DFT results

At the hybrid DFT (HSE06) level, Ir4Rh4Zn4AlIn3 (P-43m, cubic) shows a theoretical electronic band gap of 0.00 eV.